First-principles data

r2SCAN meta-GGA predicts that a two-dimensional (2D) nanosheet of MgBrI in No. 156 (3 layers) (remark: doubtful) has an E_vac − E_CBM of 2.4 eV.